SiOCH, modeled as methylated amorphous SiO$_{2}$ with 2.8 Si-CH$_{3}$ and 1.4 OH per nm², tris(tert-butoxy)(hydroxy)silane adsorbed, 1.45 nm² cell by rev-vdW-DF2//r2SCAN+rVV10 (remark: not checked against measurements; one patch of a glass that a learned potential made; the slab may have a lower form) => molecular E$_{ads}$, negative for exothermic adsorption -0.99 eV
Ru(0001) (clean surface), H2O adsorbed on a full inhibitor layer of benzaldehyde (bound by benzaldehyde → C7H5O* + ½ H2; 2.5 per nm²), 1.57 nm² cell by RPBE//r2SCAN+rVV10 (remark: r2SCAN+rVV10 missed its lab check on layers' densities and losses; includes a rearrangement of the surface) => molecular E$_{ads}$, negative for exothermic adsorption 0.15 eV
bare TiN(100), tricarbonyl(trimethylenemethane)ruthenium adsorbed on a full inhibitor layer of acetic acid (bound by AcOH → C2H3O2* + ½ H2; 5.6 per nm²), 1.78 nm² cell by rev-vdW-DF2//r2SCAN+rVV10 (remark: not checked against measurements) => molecular E$_{ads}$, negative for exothermic adsorption -0.39 eV
W(110) (clean surface), tetrakis(dimethylamido)hafnium adsorbed on a full inhibitor layer of methoxytrimethylsilane (bound by SiMe3(OMe) → SiC4H11O* + ½ H2; 2.7 per nm²), less one molecule per cell,, 1.48 nm² cell by optB88-vdW//r2SCAN+rVV10 (remark: not checked against measurements; its electronic state is in doubt) => molecular E$_{ads}$, negative for exothermic adsorption -1.31 eV
amorphous Si$_{3}$N$_{4}$ with 4.3 NH$_{2}$ and 4.3 NH per 100 Å² of surface, HfCl4 adsorbed on a full inhibitor layer of HCOOH (bound by HCOOH + NH2* → CHO2* + NH3; 4.3 per nm²), less one molecule per cell,, 1.16 nm² cell by optB88-vdW//r2SCAN+rVV10 (remark: not checked against measurements; one patch of a glass that a learned potential made; the slab has a lower form) => molecular E$_{ads}$, negative for exothermic adsorption -1.50 eV
a-HfO$_{2}$ with a surface OH coverage of 6.7 per nm², TiCl4 adsorbed, 1.19 nm² cell by ωB97M-V//r2SCAN+rVV10 (remark: not checked against measurements; includes a surface proton's move; one patch of a glass that a learned potential made; the adsorbed molecule has a nearly broken bond) => molecular E$_{ads}$, negative for exothermic adsorption -2.33 eV
amorphous Al2O3 with 7.2 OH per nm², 1,2-ethanedithiol adsorbed, 1.11 nm² cell by ωB97M-V//r2SCAN+rVV10 (remark: not checked against measurements; one patch of a glass that a learned potential made; the slab has a lower form) => molecular E$_{ads}$, negative for exothermic adsorption -0.97 eV
Co(0001) (clean surface), HfI4 adsorbed, 0.84 nm² cell by optB88-vdW//r2SCAN+rVV10 (remark: not checked against measurements) => molecular E$_{ads}$, negative for exothermic adsorption -3.86 eV
amorphous Ta2O5 with 4.7 OH per nm², H2O adsorbed on a full inhibitor layer of butylphosphonic acid (bound by BuPO3H2 + OH* → PC4H10O3* + H2O; 4.7 per nm²), 1.27 nm² cell by optB88-vdW//r2SCAN+rVV10 (remark: r2SCAN+rVV10 missed its lab check on layers' densities and losses; one patch of a glass that a learned potential made; the reference surface relaxed to a lower form; the slab has a lower form) => molecular E$_{ads}$, negative for exothermic adsorption -0.65 eV